DFT results

Ag-Cu-In compound AgCu$_3$In (P$\bar{1}$), neutral In$_{\mathrm{Cu}}$ defect (site 4 of 4), 30-atom supercell by HSE -> density of states within about 0.4 eV of the Fermi level 0.242 states/eV per atom
WAs$_4$ (tungsten arsenide) (C2/c) by HSE -> density of states within about 0.4 eV of the Fermi level 0.148 states/eV per atom
IrIn$_8$O$_8$ (iridium indium oxide) (I4/mmm), Pb$_{\mathrm{In}}$ defect (site 2 of 2), 1 in every 16 substituted by HSE -> density of states within about 0.4 eV of the Fermi level 0.185 states/eV per atom, spin polarisation near the Fermi level -26.54 %, net spin moment of the cell 0.997 μB, largest spin moment on one atom 0.051 μB
UPTe (I4/mmm), neutral Te$_{\mathrm{P}}$ defect, 30-atom supercell by LDA -> density of states within about 0.4 eV of the Fermi level 2.120 states/eV per atom, spin polarisation near the Fermi level 62.95 %, net spin moment of the cell 15.74 μB, largest spin moment on one atom 1.491 μB
6R-tantalum diselenide by rVV10+SOC -> density of states within about 0.4 eV of the Fermi level 0.573 states/eV per atom
Pd-Al-Ir compound Pd$_8$Al$_7$Ir (P1), short dopant–dopant distance by HISS -> density of states within about 0.4 eV of the Fermi level 0.265 states/eV per atom
Y$_2$GaTe (yttrium gallium telluride) (R$\bar{3}$m), Sc$_{\mathrm{Y}}$ defect, 1 in every 14 substituted by GGA-PBEsol -> density of states within about 0.4 eV of the Fermi level 0.453 states/eV per atom
Ti5Si2N3 (Immm) by BEEF-vdW -> density of states within about 0.4 eV of the Fermi level 0.674 states/eV per atom
Heusler MnFe$_2$Si, Pb$_{\mathrm{Si}}$ defect, 1 in every 8 substituted by r2SCAN+rVV10 (remark: doubtful: the run may have ended in a false, metastable or unconverged electronic or spin state) -> density of states within about 0.4 eV of the Fermi level 0.932 states/eV per atom, spin polarisation near the Fermi level -25.84 %, net spin moment of the cell 48.28 μB, largest spin moment on one atom 2.666 μB
Y$_2$ScC (yttrium scandium carbide) (C2/c) by r²SCAN -> density of states within about 0.4 eV of the Fermi level 1.000 states/eV per atom, shear modulus (Hill average) 33.50 GPa, Young's modulus (Hill average) 84.62 GPa, energy of mixing from Y3C and Sc3C in the Immm structure 33.83 meV/atom, Poisson's ratio (Hill average) 0.263, longitudinal speed of sound in a polycrystal 5.028 km/s
BaCuAs (barium copper arsenide) (P6$_3$/mmc), neutral V$_{\mathrm{Ba}}$ defect, 24-atom supercell by r²SCAN (remark: doubtful) -> density of states within about 0.4 eV of the Fermi level 0.333 states/eV per atom
Ti-Ta-Nb-Ru compound Ti$_3$TaNb$_2$Ru$_6$ (P$\bar{3}$m1) by BLYP -> density of states within about 0.4 eV of the Fermi level 1.193 states/eV per atom